- trigonal Fe10Ni2O21Se2 (P321, #150): r2SCAN+U+rVV10 crystallographic density D_x 5.10 g/cm3, formation energy ΔE_cp relative to the most competing phases 18 meV atom⁻¹
- Cd4AsSe2I (I-42m): r2SCAN+rVV10 volume 30.5 Å³ per atom
- orthorhombic NiSeO3 (nickel(II) selenite) (Pnma, #62): r2SCAN+U B_0 115 GPa
- monoclinic GaN5Si3 (Pm, #6): r2SCAN volume 10.6 Å³ per atom
- orthorhombic BaGa5Ti3 (Pmma, #51): r2SCAN heat of formation -0.48 eV/atom
- rhombohedral ZnTe (zinc telluride) (R3m, #160): HSE06+D3 total magnetic moment per atom 0.00 μB per atom
- Ag2TeS3 (Cc), (110) surface: r2SCAN+rVV10 E_surf 0.44 J m⁻²
- Mn2Fe2OsF15 (R-3c): r2SCAN+U shear modulus μ 20 GPa, Young's modulus of elasticity 45 GPa
- ZrWO5 (P-1): r2SCAN+rVV10 volume 12.1 Å³ per atom
- tetragonal CdTe4Th5 (P4/mmm, #123): r2SCAN+rVV10 total magnetic moment per atom 0.00 μB per atom
- triclinic Fe2GaGe2La2Si (P1, #1): r2SCAN volume 19.8 Å³ per atom
- orthorhombic Al3NTe3 (C2221, #20): r2SCAN+rVV10 total magnetic moment per atom 0.00 μB per atom
- RuVO5 (Pmm2): r2SCAN+rVV10 crystallographic density D_x 4.56 g/cm3, atomisation energy per atom 5.37 eV/atom
- Al3MoO6 (R-3): r2SCAN crystallographic density D_x 4.97 g/cm3, atomisation energy per atom 6.27 eV/atom
- orthorhombic CoK3Sn4 (Pmmn, #59): r2SCAN volume 35.6 Å³ per atom
- CuMn3O4 (C2/m): r2SCAN+U shear modulus μ 28 GPa, Young's modulus of elasticity 78 GPa
- (1 1 0)-oriented monoclinic BaClF5 surface (P21/m, #11): r2SCAN E_surf 0.25 J m⁻²
- tetragonal BBaCuNdO5 (P4bm, #100): r2SCAN heat of formation -2.71 eV/atom
- hexagonal BiBrHg3Se4 (P63mc, #186): r2SCAN+rVV10 B_0 31 GPa
- orthorhombic CMoSr (Pmmn, #59): r2SCAN volume 22.4 Å³ per atom
- tetragonal Fe2LiN2 (P-4m2, #115): r2SCAN volume 10.0 Å³ per atom
- rhombohedral NO5ScY2Zr (R3m, #160): HSE06 computed min. direct gap 3.27 eV
- orthorhombic SiO2 (silicon(IV) oxide) (Cmc21, #36), (1 3 1) surface: r2SCAN+rVV10 (remark: may be polar) E_surf 1.82 J m⁻²; vs measured: SiO2 (amorphous, fused silica): mean surface energy = 0.3 J/m² (approximate, solid-vapour)
- LaGaO3 (P21/m): r2SCAN crystallographic density D_x 6.26 g/cm3, atomisation energy per atom 5.97 eV/atom; vs measured: LaGaO3 (perovskite, Pnma): density = 7.208 g/cm³ (from unit-cell volume)